First-principles data

Crystal & Symmetry & System & Theory & Remark & Result \\
\hline
Pt9Co2Mn & P4/mmm & - & HSE03 & - & net magnetization 0.9 μB per atom \\
TaTiSTe3 & P3m1 & on the lattice of ZrTaSTe3 & HSEsol & - & theoretical band gap 0.0 eV \\
AgInGa5 & P4/mmm & -1.2% biaxial strain in the (110) plane & r2SCAN & - & strain along the (110) plane normal 1.977 % \\
MgRh6Pt & C2/m & - & PBEsol & - & ρ_calc 12.39 g/cm3; average nearest-neighbor distance 2.684 Å; unit cell dimension a 8.530 Å; lattice parameter b 3.840 Å; cell parameter along the c axis 7.682 Å; lattice angle β of the conventional cell 116.9 degrees \\
iron(III) phosphate & C2 & - & HSE06 & - & net magnetization 0.0 μB per atom \\
Pb7STe6 & C2/m & -0.5% biaxial strain in the (001) plane & r2SCAN & - & unit cell dimension a 15.07 Å; lattice parameter b 4.546 Å; cell parameter along the c axis 13.72 Å; ρ_calc 7.979 g/cm3; average nearest-neighbor distance 3.165 Å; shortest S–neighbor distance in the first coordination shell 3.062 Å \\
ZrPbS3 & Pm-3m & - & PBEsol & - & lowest zone-center optical phonon frequency (negative if imaginary) -123.8 1/cm; E_onset (α = 10 μm⁻¹) 1.297 eV; optical reflectance for 589 nm light 50.66 %; n(589 nm) 4.053; imaginary part of the refractive index at 589 nm 2.707; n(193 nm) 1.372 \\
BiPbRb & P6_3mc & on the lattice of RbSnBi & PBEsol & - & G_VRH 10.96 GPa; isotropic Young's modulus in the Voigt–Reuss–Hill (VRH) scheme 28.26 GPa; elastic stiffness constant C11 39.45 GPa; elastic stiffness constant C12 19.22 GPa; elastic stiffness constant C13 14.55 GPa \\
CO2 & P42/mnm & at 2 GPa & SCAN+rVV10 & - & theoretical Eg (direct) 7.921 eV \\
Fe2Ga2O5 & P-3m1 & spins alternating (11-20) planes & LDA & - & net magnetization 0.0 μB per atom \\
FeKF6 & R-3 & - & HSE06 & doubtful: the result may have an error that comes from the set-up or the analysis & E_onset (α = 10 μm⁻¹) 4.102 eV; optical reflectance for 589 nm light 7.367 %; n(589 nm) 1.745; imaginary part of the refractive index at 589 nm 0.000; n(193 nm) 1.722; imaginary part of the refractive index at 193 nm 0.455 \\
NiVBaP2 & I-4m2 & +2% biaxial strain in the (001) plane, other dimensions held & MACE-MPA-0 (machine-learned potential) & - & ΔE vs. the undeformed cell 8.102 meV atom⁻¹; average in-plane stress (tensile positive) 3.175 GPa \\
Ga4SbAs3 & Cm & -1.5% uniaxial strain along [001] & PBEsol & - & ΔE vs. the undeformed cell 1.639 meV atom⁻¹; applied uniaxial stress (σ > 0 for tension) -1.445 GPa \\
SrTlO6Cl & P312 & - & PBEsol & doubtful: two programs disagree under PBEsol & hole effective mass mh* harmonically averaged over directions 5.195 m_0 \\
half-Heusler CoVGe & - & - & LDA & - & energy difference ΔE with respect to the P4/nmm phase -359.9 meV atom⁻¹ \\
ZnV2CrN & P4/mmm & - & AM05 & - & N(E) within ~0.2 eV of EF 1.212 states/eV per atom; spin polarization around the Fermi energy -3.99 % \\
Al5GaP4N2 & Cm & - & HSE06@PBE & - & theoretical Eg (direct) 1.090 eV \\
CoNi5Ge3 & Amm2 & - & MACE-MPA-0 (machine-learned potential) & - & volume per atom 12 Å3/atom \\
Ni2IrTa & P4/mmm & - & r2SCAN+SOC & - & theoretical band gap 0.0 eV \\
TiSHCl & R3m & +1.6% biaxial strain in the (0001) plane, other dimensions held & HSE06+D3 & - & average nearest-neighbor distance 2.191 Å; shortest Ti–neighbor distance in the first coordination shell 1.901 Å; longest Ti–neighbour distance in the first coordination sphere 1.901 Å \\
KSbBr4 & C2/m & - & HSE06+D3(BJ) & - & volume per atom 33 Å3/atom \\
In3P2Sb & I4/mmm & at 2 GPa & r2SCAN & - & N(E) within ~0.2 eV of EF 0.473 states/eV per atom \\
Ni3Ru3Co & Imm2 & - & PBEsol & - & theoretical band gap 0.0 eV \\
Cr3TiHf2C2 & P3m1 & - & PBEsol & - & unit cell dimension a 2.921 Å; cell parameter along the c axis 14.02 Å; ρ_calc 9.376 g/cm3; average nearest-neighbor distance 2.219 Å \\
Mo3TaS8 & Imm2 & - & r2SCAN+rVV10 & - & formation enthalpy -1.1 eV/atom \\
Ni4PtCo4 & I4/mmm & +1.2% uniaxial strain along [100] & EAM (force field) & - & ΔE vs. the undeformed cell 0.872 meV atom⁻¹; applied uniaxial stress (σ > 0 for tension) 2.010 GPa \\
MgCd4STe4 & R3m & - & HISS & - & volume per atom 32 Å3/atom \\
B3AlNAs3 & P3m1 & - & v2-sregTM & - & N(E) within ~0.2 eV of EF 0.135 states/eV per atom \\
CrSrF4 & I4/mcm & spins alternating (101) planes & LDA+U & - & highest spin moment of any atom 3.567 μ_B \\
Hg2Cd2S2TeSe & Cm & Cm order & PET-OMAD-S (machine-learned potential) & - & volume per atom 28 Å3/atom \\
CuNb8 & I4/mmm & - & PET-OMat-S (machine-learned potential) & - & lowest zone-center optical phonon frequency (negative if imaginary) 107.7 1/cm \\
Al8IrCu3 & Pm-3m & - & LDA & - & N(E) within ~0.4 eV of EF 0.393 states/eV per atom \\